First-principles data

With DFT (PBEsol), we obtain for V2MoSi in Ama2 (remark: doubtful: two programs disagree under PBEsol) a RI at 589 nm of 4.348 and an extinction coefficient k at 589 nm of 4.015.